Calculated properties

Crystal; Symmetry; Case; Functional; Isotropic average of the lattice thermal conductivity κl at 250 K from MLP-based BTE calculations [W m-1 K-1]; Phonon thermal conductivity in the direction of highest conductivity at 250 K from Boltzmann transport calculations with an ML potential [W m-1 K-1]; Smallest principal value of the MLIP-based BTE lattice thermal conductivity tensor at 250 K [W m-1 K-1]; κL,max/κL,min at 250 K (MLIP, BTE); Average isotopically pure lattice thermal conductivity at 250 K (BTE, machine-learning potential) [W m-1 K-1]; avg. phonon linewidth/frequency (250 K, BTE, ML potential) [%]
ordered Rb0.25Na0.75Br; R-3m; temperature: 250; Boltzmann equation in PET-MAD, on a structure that the potential relaxed and DFT didn't; 1.31; 1.43; 1.26; 1.14; 1.32; 5.3